According to PET-MAD-S 1.6+D3(BJ) (machine-learned potential), rhombohedral Li5Cl3Br2 [R-3m, no. 166] has a C44 of 22.43 GPa, a Poisson's ratio (Voigt–Reuss–Hill average) of 0.226, a polycrystalline longitudinal sound velocity of 4.784 km/s, a vt (polycrystal) of 2.845 km/s and a Debye temperature ΘD from the average sound velocity of 359.9 K. According to DFT-PBEsol, cubic perovskite BTO has a CBM effective mass of 0.55 m_e. In the lab, BaTiO3 (P4mm) shows an electron mass of 6.5 m_e (n-type). According to DFT (LDA), MgBe3O4 [P3m1] has a CBM effective mass of 0.68 m_e. At the DFT-PBE level, a (11-20)-oriented rhombohedral CdLi2SiGe2 surface [R3m, no. 160] (6.5 Å thick film) shows a DOS within ~0.2 eV of EF of 0.385 states/eV per atom. According to DFT (LDA), a (010)-oriented orthorhombic InScYN3 surface [Imm2, no. 44] (9.4 Å thick film) (remark: doubtful: it includes the strain energy of another functional's geometry) has a surface energy σ of 1.24 J/m². According to DFT-r2SCAN, orthorhombic AlY3O6 [Cmc21, no. 36] has a theoretical VBM–CBM gap of 5.09 eV. According to DFT-PBE, a (100)-oriented monoclinic GaInO3 surface (19.0 Å thick film) has an E_vac − E_CBM of 4.82 eV. At the SevenNet-l3i5+D3(BJ) (machine-learned potential) level, a Bi atom occupying a Se lattice site (Bi_Se) in monoclinic Te5Se [C2, no. 5] (1 out of 6) shows a substitution energy of -0.29 eV. According to DFT-r2SCAN, a neutral missing Nb atom (V_Nb) in hexagonal NbTaC2 [P-6m2, no. 187] (32-atom simulation cell, with respect to the elemental phases) (remark: doubtful) has an E_f of 4.60 eV. At the DFT-r2SCAN level, orthorhombic NiPt2Co [Cmmm, no. 65] shows a DOS within ~0.4 eV of EF of 0.841 states/eV per atom, a spin polarization near the Fermi level of -59.42 % and a largest local spin magnetic moment μ_spin of 2.178 μB. At the DFT-PBE level, a neutral missing In atom (V_In) in trigonal GaInN2 [P3m1, no. 156] (36-site supercell) shows a total magnetization of the cell of 3 μB and a largest local spin magnetic moment μ_spin of 0.730 μB. At the DFT (LDA) level, a sheet of Bi3SbTe6 shows an E_vac − E_CBM of 4.55 eV.